Simulation summary

| formula | symmetry | system | method | remark | result |
|---|---|---|---|---|---|
| w-AlN:Er with Er at 16.7% of cation sites | - | stress-free, one quasi-random Al40Er8N48 cell, single domain | DFT-r2SCAN | not checked against measurements | piezoelectric modulus e<sub>33</sub> 1.74 C m⁻²; piezoelectric modulus e<sub>31</sub> -0.69 C m⁻²; piezoelectric modulus e<sub>15</sub> -0.34 C m⁻²; thin-film piezoelectric stress constant e31,f (clamped) -1.39 C m⁻² |
| the gas-phase dissociative ionization e⁻ + CrBr2 → CrBr⁺ + Br + 2 e⁻ | - | - | ωB97M-V//ωB97X-D3(BJ) | not checked against measurements | 0 K thermochemical threshold energy 11.25 eV |
| bis(bis(trimethylsilyl)amido)germanium adsorbed on α-cristobalite SiO2(101) with 4.9 single silanols per nm² | - | coverage 0.61 per nm², intact | r2SCAN+rVV10 | this method missed its lab check | adsorption energy, negative when adsorption is favourable -0.93 eV |
| amorphous HfO<sub>2</sub> surface with an OH density of 6.7 nm⁻² | - | reaction Ru(tmm)(CO)3 → Ru(tmm)(CO)2* + CO (Ru(tmm)(CO)3 = tricarbonyl(trimethylenemethane)ruthenium) at a full inhibitor layer of acetic acid (bound by AcOH + OH* → C2H3O2* + H2O; 6.7 per nm²), 1.19 nm² cell, gas at 10 Pa | transition-state theory on optB88-vdW//r2SCAN+rVV10 | not checked against measurements; a structure isn't fully relaxed; a surface atom is drawn up, over an unknown barrier; from a constrained structure, not a true saddle; one patch of a glass that a learned potential made; other bonds change too; with estimated vibrations | base-10 logarithm of the unimolecular rate constant from the adsorbed state in s⁻¹ at 250 °C -29.9 |
| gaseous GaMe2(SiCl3)⁻ | - | doublet, anion of: dimethyl(trichlorosilyl)gallium | ωB97X-D3(BJ) | - | central atom–ligand distance d(Ga–C) 2.018 Å; r(Ga-Si) 2.423 Å; θ_C-Ga-C 114 deg; θ(C–Ga–Si) 109 deg |
| a-InGaZnO (In:Ga:Zn = 1:3:6) | - | In atom (neighbours O at 2.08, 2.14, 2.14, 2.16 and 2.19 Å; nearest metal Zn at 3.17 Å; 5.1 Å from the defect) at an O vacancy (charge +1; the missing O was bonded to 1 In, 1 Ga and 2 Zn; nearest metals Ga at 1.9 Å, Zn at 2.0 Å, Zn at 2.3 Å, In at 2.8 Å and Ga at 3.5 Å) | HSE06 on r2SCAN geometries | not checked against measurements; a learned potential made the glass; this method's Ga and In couplings were 30 to 70% too small in two measured radicals; the isotropic part lacks core polarization; this form is never the stable one in HSE06 | ¹¹⁵In isotropic hyperfine coupling constant 80.7 MHz; smallest-magnitude principal value of the ¹¹⁵In hyperfine tensor 78.7 MHz; ¹¹⁵In A-tensor principal value (middle by absolute value) 78.7 MHz; principal value of A(¹¹⁵In) with the largest magnitude 84.7 MHz |
| NH<sub>3</sub> on F/Ir(111) at an F precoverage of 13.6 atoms/nm² | - | 1.03 nm² cell | rev-vdW-DF2 | - | minimum adsorbate–surface N–Ir distance 2.09 Å; internal N-H bond length of the adsorbate 1.03 Å |
| the gas-phase dissociation CuCl(PF3)⁻ → CuCl⁻ + PF3 | - | - | ωB97M-V//ωB97X-D3(BJ) | not checked against measurements | ΔE of dissociation at 0 K 1.13 eV |
| O-deficient, Ca-doped monoclinic Hf<sub>0.5</sub>Zr<sub>0.5</sub>O<sub>2</sub> (P21/c), 3.12% of cation sites holding Ca and 1.56% of O sites empty for charge neutrality | - | clamped to the polar phase's (001) plane at -3% biaxial strain, in its own lowest orientation, one quasi-random Zr16Hf15CaO63 cell | DFT (LDA) | not checked against measurements | energy relative to the polar orthorhombic Pca2_1 film -21.6 meV per formula unit |
| VH<sub>3</sub>⁻ + O dissociation channel of electron attachment to an isolated V(O)H<sub>3</sub> molecule | - | - | CCSD(T)//ωB97X-D3(BJ) | not checked against measurements; some of this molecule's thresholds have a large triples correction | 0 K thermochemical threshold energy 5.16 eV |
| TiHF3 adsorbed on Al-terminated Al3Ti(110) | - | - | rev-vdW-DF2 | this method missed its lab check | formation energy referenced to solid Ti and gas-phase HF and H<sub>2</sub> -6.36 eV |
| Rh | #225 | Pd_Rh at the (111) intrinsic stacking fault | DFT-r2SCAN | - | QTAIM charge of Pd in the site adjacent to the fault plane -0.09 e; nearest-neighbour distance of Pd at the site closest to the fault plane 2.706 Å; Bader charge of Pd far from the fault -0.09 e; nearest-neighbor distance of Pd far from the fault 2.708 Å; relaxation volume far from the fault 1.1 Å^3 |